DFT results

| compound | case | method | remark | work function change upon coating [eV] |
|---|---|---|---|---|
| adsorbate-free Rh(111) surface | ordered monolayer of the thiol C12H10S (R-SH → RS* + ½ H2, R = biphenyl-4-yl), 4.6 molecules per square nanometre, with 2 in the computational cell | BEEF-vdW on rev-vdW-DF2 geometries | this kind of calculation missed its lab check; such changes were mostly too negative | -2.07 |
| adsorbate-free Au(111) surface | ordered monolayer of the carboxylic acid C7H6O2 (R-COOH → RCOO* + ½ H2, R = phenyl), 4.58 molecules per square nanometre, with 2 in the computational cell | optB88-vdW on rev-vdW-DF2 geometries | this kind of calculation missed its lab check; such changes were mostly too negative; noisy by about 0.05 eV; without the herringbone reconstruction | -1.07 |